beta-Si3N4 (P63/m), B_Si-Hf_Si, charge 0, spin 1/2, about Cs symmetry, nucleus: Si with 4 N at 1.73 to 1.76 Å, 3.2 Å from the atom with the most spin, mean of 2 alike / HSE06 hybrid DFT / net spin on the atom (in its Voronoi cell): 0.000 electrons / net s spin on the atom (in its PAW sphere): -0.001 electrons / net p spin on the atom (in its PAW sphere): -0.001 electrons / net d spin on the atom (in its PAW sphere): 0.001 electrons
(101) surface of α-cristobalite SiO2 bearing 2.4 trimethylsiloxy and 2.4 OH groups per square nanometer, O atom (in a molecule with no bond to the surface; bonded to C and Si; one of 3 alike) of intact adsorbed (3-aminopropyl)triethoxysilane, θ = 0.61 nm⁻² / r²SCAN ΔSCF on r²SCAN+rVV10 geometries (remark: its lab check passed, but had no case like this; one of several forms of this termination) / core-level O 1s binding energy (from the vacuum level of the adsorbate-free surface, calibrated to one measured line): 537.00 eV / core-level O 1s binding-energy shift (relative to the substrate's own line): -0.26 eV / initial-state part of the O 1s shift (relative to the substrate's own line): -0.26 eV / final-state (screening) part of the O 1s shift (relative to the substrate's own line): 0.00 eV